Cleavage through a sheet of Bi on Ir sites in the (111) plane of Ir in Fm-3m (3.91 Bi per nm² or 1 per 4 primitive cells of the plane, neutral cell, cut between atomic planes 2.22 Å apart, with Bi on the relaxed surface after cleaving) was studied in DFT-r2SCAN, where its Bi Bader charge equals 0.67 e, its shortest bismuth-iridium distance equals 2.835 Å and its Bi height above the topmost host atom equals 1.16 Å.

Within harmonic transition-state theory on RPBE//rev-vdW-DF2, the fragmentation of surface-bound Al(C2H5)3 into surface-bound Al(C2H5)2 and C2H5 on IrAl(110) with Al/Ir termination and a pre-existing Ir adlayer of 15.6 atoms nm⁻² (slab cell with a surface area of 1.02 nm²) (remark: no saddle, as the path falls straight to the products; may be too fast, as any rise to the separated fragments isn't counted) is found to have a log10 of the reactive sticking probability at 300 °C of 0.0.

Within HSE06 on r²SCAN geometries, a Ga atom (bonded to 4 O; 3.43 Å from the defect) at an O vacancy holding one H (charge -1; as H on metal; the missing O was bonded to 2 In and 2 Ga; nearest metals In at 1.8 Å, Ga at 2.0 Å, In at 2.1 Å, Ga at 2.5 Å and Ga at 3.7 Å) in a-InGaO (In:Ga = 1:2) (remark: such values missed their lab check; a learned potential made the glass; metals trap two of the electrons, and in HSE06 such forms are almost never as stable as charge +1) is found to have a ⁷¹Ga quadrupolar coupling constant C_Q of 21.2 MHz.

gaseous Sn(O2CH)2 (name: bis(formato)tin) was studied in G0W0@ωB97X-D3(BJ)//ωB97X-D3(BJ) (remark: not checked against measurements), where its ionization energy of occupied level 8, counted from the highest, degenerate levels grouped equals 16.3 eV, its ionization energy of occupied level 9, counted from the highest, degenerate levels grouped equals 16.7 eV, its ionization energy of occupied level 10, counted from the highest, degenerate levels grouped equals 17.3 eV, its ionization energy of occupied level 11, counted from the highest, degenerate levels grouped equals 20.5 eV, its ionization energy of occupied level 12, counted from the highest, degenerate levels grouped equals 21.0 eV and its ionization energy of occupied level 13, counted from the highest, degenerate levels grouped equals 30.7 eV.

The band of the symmetric N-C stretch of CH3 bonded to N (one mode per cell) at the reacting site after the step SiMe3(NMe2) → SiMe3* + NMe2* on bare GaAs(110) surface with no adsorbates (1.4 nm² per periodic cell) was studied in r²SCAN+rVV10 (remark: the product may have lower forms), where its harmonic wavenumber equals 977 1/cm and its harmonic vibrational frequency upon H-to-D isotopic substitution equals 836 1/cm.

A vacancy–Hf defect pair (V_Al–Hf_Al) in corundum (Al2O3) (charge +1, spin 3/2, about C1 symmetry, nucleus: O with 4 Al at 1.87 to 1.99 Å, 4.85 Å from the atom with the most spin) was studied in r²SCAN on HSE06 geometries (remark: the ground state is unsure; in a test radical the isotropic part was over 25% off the all-electron value), where its isotropic hyperfine parameter a for ¹⁷O equals -11.6 MHz and its anisotropic ¹⁷O hyperfine coupling constant b (A∥ = a + 2b) equals -8.50 MHz.

Within DFT-HSE06, an As dangling bond (backed by two Ga and one Al) with added NH2 near the interface of Al2O3 on As-terminated GaAs(001) (1.0 Å from interface 2 on the GaAs side, bottom As-terminated GaAs(001) surface in contact with Al2O3) (remark: one site in one model; the passivant also bonds to other atoms) is found to have a spin-only total magnetic moment of the supercell, charge state +1 of 1 μB and a maximum Hirshfeld spin moment on a single atom (As), charge state +1 of 0.62 μB.

Ni-site Rh in NiSi2 in Fm-3m (Δμ_i ≤ 0 and vacancy E_f ≥ 0 as the only bounds on the rich limits, no limits from other compounds) was studied in optB86b-vdW on r²SCAN geometries (remark: not checked against measurements), where its solution energy of Rh under Ni-rich conditions, relative to bulk Rh equals -0.55 eV and its solution energy of Rh under Si-rich conditions, relative to bulk Rh equals -1.53 eV.